DFT results

At the r2SCAN+rVV10 level, B2 Ba1 S1 in P4/mmm shows a net magnetic moment μ of 0.00 μ_B/atom.